r2SCAN+rVV10 predicts that the band of the O-H stretch of OH bonded to Hf (the lower in wavenumber of 2 such; one mode per cell) at the reacting site after the step Hf-O-H* + Ti(OMe)4 → Hf-O-Ti(OMe)3* + MeOH (earlier: HfCl4 binds at O-H and loses Cl as HCl, then H2O replaces the grafted group's Cl with OH, releasing HCl (three times)) on OH-terminated α-cristobalite SiO$_{2}$(101) with 4.9 single Si-OH groups per nm² (computational cell 1.6 nm² in area) (remark: the product may have lower forms) has a mean length of the bonds involved in the stretch of 0.962 Å and a longitudinal Cartesian force constant between the bonded atoms of 49.6 eV/Å².